Computed values

Q: What does HSE06 give for interstitial O near the interface of amorphous HfO2 on amorphous InGaZnO4 (1.1 Å into the amorphous InGaZnO4 from interface 1, bonded to 1 Hf + 1 O + 1 Zn at charge +2, bonded to 2 In + 1 Zn at charge -2) (remark: one site in one model; a metastable level; includes a wider rearrangement of the stack; the defect moves or rebonds away from this site; this method missed its lab check)?
A: The (+1/0) charge transition level above the VBM of amorphous InGaZnO₄ is 1.16 eV, the separation between the amorphous InGaZnO₄ conduction-band edge and the +1/0 trap level, E_C − E_t is 1.46 eV, the (+1/0) charge transition level above the VBM of amorphous HfO₂ is 0.90 eV and the separation between the amorphous HfO₂ conduction-band edge and the +1/0 trap level, E_C − E_t is 4.65 eV.

Q: What does TASK give for an O vacancy with added NH near the interface of amorphous SiO₂ on amorphous InGaZnO₄ (a-InGaZnO₄ side of interface 1, d = 6.4 Å) (remark: one site in one model; a metastable level in HSE06; the glass itself may hold the carrier; the passivant doesn't stay bonded at the defect; a nearby site is lower; a lower state of another sort isn't counted; includes a wider rearrangement of the stack; an unsure charge correction; the same calculation in HSE06 missed its lab check)?
A: The (+6/+5) charge transition level above the VBM of amorphous InGaZnO₄ is 0.93 eV.

Q: What does TASK give for interstitial O near the interface of amorphous Al2O3 on amorphous InGaZnO4 (0.5 Å into the amorphous InGaZnO4 from interface 2, bonded to 1 O + 1 Zn at charge +2, bonded to 1 Al + 2 In + 1 Zn at charge -2) (remark: one site in one model; a metastable level in HSE06; the glass itself may hold the carrier; includes a wider rearrangement of the stack; not converged with the cell's size; its depth differs with its charge; the same calculation in HSE06 missed its lab check)?
A: The (-1/-2) charge transition level above the VBM of amorphous InGaZnO₄ is 0.41 eV.